Within r2SCAN+SOC, α-tetraphosphorus trisulfide diiodide is found to have a valence-band spin-splitting energy of 0.00 meV, a coefficient α of the SOC-induced valence-band spin splitting of 0.00 eV Å, a conduction-band spin splitting Δ_c of 0.00 meV and a conduction band spin splitting parameter α_c of 0.00 eV Å. Within r2SCAN+SOC, LaHBr2 (No. 194) is found to have a valence-band spin-splitting energy of 0.00 meV, a coefficient α of the SOC-induced valence-band spin splitting of 0.00 eV Å, a conduction-band spin splitting Δ_c of 0.00 meV and a conduction band spin splitting parameter α_c of 0.00 eV Å. Na2ZnSn2S6 (No. 43) was studied in r2SCAN+SOC, where its valence-band spin-splitting energy equals 2 meV, its coefficient α of the SOC-induced valence-band spin splitting equals 0.08 eV Å and its conduction-band spin splitting Δ_c equals 0.00 meV. Within r2SCAN+SOC, LiCo(CO3)2 (No. 148) is found to have a valence-band spin-splitting energy of 0.00 meV, a coefficient α of the SOC-induced valence-band spin splitting of 0.00 eV Å, a conduction-band spin splitting Δ_c of 0.00 meV and a conduction band spin splitting parameter α_c of 0.00 eV Å. magnesium imide (MgNH) (No. 175) was studied in r2SCAN+SOC, where its valence-band spin-splitting energy equals 0.00 meV, its coefficient α of the SOC-induced valence-band spin splitting equals 0.00 eV Å, its conduction-band spin splitting Δ_c equals 0.00 meV and its conduction band spin splitting parameter α_c equals 0.00 eV Å. Cs2PtI6 (Fm-3m) was studied in r2SCAN+SOC, where its valence-band spin-splitting energy equals 0.00 meV, its coefficient α of the SOC-induced valence-band spin splitting equals 0.00 eV Å, its conduction-band spin splitting Δ_c equals 0.00 meV and its conduction band spin splitting parameter α_c equals 0.00 eV Å. Within r2SCAN+SOC, Mg2HfS4 (No. 91) is found to have a valence-band spin-splitting energy of 0.00 meV, a coefficient α of the SOC-induced valence-band spin splitting of 0.05 eV Å and a conduction-band spin splitting Δ_c of 0.00 meV. Within r2SCAN+SOC, Ba3TiSn2O9 (No. 164) is found to have a valence-band spin-splitting energy of 0.00 meV, a coefficient α of the SOC-induced valence-band spin splitting of 0.00 eV Å, a conduction-band spin splitting Δ_c of 0.00 meV and a conduction band spin splitting parameter α_c of 0.00 eV Å. KHfON (No. 29) was studied in r2SCAN+SOC, where its valence-band spin-splitting energy equals 0.00 meV and its conduction-band spin splitting Δ_c equals 0.00 meV. Ba7Sr5Mo4N16 (No. 4) was studied in r2SCAN+SOC, where its valence-band spin-splitting energy equals 0.00 meV and its conduction-band spin splitting Δ_c equals 1 meV. Within r2SCAN+SOC, SnNTe (No. 14) is found to have a valence-band spin-splitting energy of 0.00 meV, a coefficient α of the SOC-induced valence-band spin splitting of 0.00 eV Å, a conduction-band spin splitting Δ_c of 0.00 meV and a conduction band spin splitting parameter α_c of 0.00 eV Å. Rb2Ag2CaBr6 (No. 12) was studied in r2SCAN+SOC, where its valence-band spin-splitting energy equals 0.00 meV, its coefficient α of the SOC-induced valence-band spin splitting equals 0.00 eV Å, its conduction-band spin splitting Δ_c equals 0.00 meV and its conduction band spin splitting parameter α_c equals 0.00 eV Å. Within r2SCAN+SOC, C12H7FeNO3S3 (P21) is found to have a valence-band spin-splitting energy of 0.00 meV and a conduction-band spin splitting Δ_c of 0.00 meV. Within r2SCAN+SOC, NH4CdBr3 (Pnma) is found to have a valence-band spin-splitting energy of 0.00 meV, a coefficient α of the SOC-induced valence-band spin splitting of 0.00 eV Å, a conduction-band spin splitting Δ_c of 0.00 meV and a conduction band spin splitting parameter α_c of 0.00 eV Å. C6H4BCl3N2Se (C2/m) was studied in r2SCAN+SOC, where its valence-band spin-splitting energy equals 0.00 meV, its coefficient α of the SOC-induced valence-band spin splitting equals 0.00 eV Å, its conduction-band spin splitting Δ_c equals 0.00 meV and its conduction band spin splitting parameter α_c equals 0.00 eV Å. Within r2SCAN+SOC, VO(PO4) (P4/n) is found to have a valence-band spin-splitting energy of 0.00 meV, a coefficient α of the SOC-induced valence-band spin splitting of 0.00 eV Å, a conduction-band spin splitting Δ_c of 0.00 meV and a conduction band spin splitting parameter α_c of 0.00 eV Å. Within r2SCAN+SOC, Rb2TeF8 (Imm2) is found to have a valence-band spin-splitting energy of 0.00 meV and a conduction-band spin splitting Δ_c of 0.00 meV. LiBaUN3 (No. 11) was studied in r2SCAN+SOC, where its valence-band spin-splitting energy equals 0.00 meV, its coefficient α of the SOC-induced valence-band spin splitting equals 0.00 eV Å, its conduction-band spin splitting Δ_c equals 0.00 meV and its conduction band spin splitting parameter α_c equals 0.00 eV Å. Zn3Al2S6 (R3) was studied in r2SCAN+SOC, where its valence-band spin-splitting energy equals 7 meV and its conduction-band spin splitting Δ_c equals 0.00 meV. Rb2PbTe3O12 (R-3m) was studied in r2SCAN+SOC, where its valence-band spin-splitting energy equals 0.00 meV, its coefficient α of the SOC-induced valence-band spin splitting equals 0.00 eV Å, its conduction-band spin splitting Δ_c equals 0.00 meV and its conduction band spin splitting parameter α_c equals 0.00 eV Å. Within r2SCAN+SOC, CaIn2F8 (No. 12) is found to have a valence-band spin-splitting energy of 0.00 meV, a coefficient α of the SOC-induced valence-band spin splitting of 0.00 eV Å, a conduction-band spin splitting Δ_c of 0.00 meV and a conduction band spin splitting parameter α_c of 0.00 eV Å. C15H17Cl2NO (No. 9) was studied in r2SCAN+SOC, where its valence-band spin-splitting energy equals 0.00 meV and its conduction-band spin splitting Δ_c equals 0.00 meV. barentsite (Na7Al(CO3)2(HCO3)2F4) was studied in r2SCAN+SOC, where its valence-band spin-splitting energy equals 0.00 meV, its coefficient α of the SOC-induced valence-band spin splitting equals 0.00 eV Å, its conduction-band spin splitting Δ_c equals 0.00 meV and its conduction band spin splitting parameter α_c equals 0.00 eV Å. Within r2SCAN+SOC, CsKAgBr3 (No. 11) is found to have a valence-band spin-splitting energy of 0.00 meV, a coefficient α of the SOC-induced valence-band spin splitting of 0.00 eV Å, a conduction-band spin splitting Δ_c of 0.00 meV and a conduction band spin splitting parameter α_c of 0.00 eV Å.